Compound; Symmetry; Case; Method; Remark; Fermi-contact hyperfine coupling a for silicon-29 [MHz]; ²⁹Si dipolar hyperfine coupling T (A∥ = a_iso + 2T) [MHz]
4H-carborundum; P6_3mc; boron substituting for carbon adjacent to beryllium substituting for silicon, 4H polytype, charge 0, spin 1/2, on the hexagonal site of Si and the quasi-cubic site of C, about Cs symmetry, nucleus: Si with 3 C at 1.87 to 1.90 Å and 1 B at 1.93 Å, 1.93 Å from the atom with the most spin; PBEsol on HSE06 geometries; "this charge is never the stable one; probably depends on the cell's size; the isotropic part lacks core polarization"; 6.61; 0.24
diamond cubic Si; Fd-3m; Au on Si's site next to Ga on Si's site, charge +1, spin 1/2, about Cs symmetry, nucleus: Si with 4 Si at 2.36 Å, 3.78 Å from the atom with the most spin; HSE06; the isotropic part lacks core polarization; -9.52; -3.14